{"formula": "bare zinc-blende ZnS(110)", "case": "etch step *SH + *SH → *S + H2S(g) (H2S forming from SH and a neighbouring SH; once the site has reacted with 2 HBr), 1.22 nm² cell", "xc": "RPBE//r2SCAN+rVV10", "remark": "not checked against measurements; the initial surface may have a lower form", "ΔE_rxn (to separated products) [eV]": 0.46, "energy change of the surface reaction up to the adsorbed products, without desorption [eV]": 0.04}